Simulation summary

* Fe4NiPd4 (space group I4/mmm), (001) facet, film thickness 7.2 Å: r2SCAN+rVV10 net magnetization 1.64 μ_B/atom
* N2SbU2 (space group P-3m1), (11-20) facet, film thickness 3.8 Å: LDA net magnetization 0.58 μ_B/atom
* LaNiSi2, (11-20) film, about 8 Å thick (on the ordered crystal's own axes), with Nd for the outermost La: GGA-PBEsol net magnetization 0.43 μ_B/atom
* CrZnZr2 (space group P4/mmm), (110) facet, film thickness 9.2 Å: BEEF-vdW net magnetization 0.39 μ_B/atom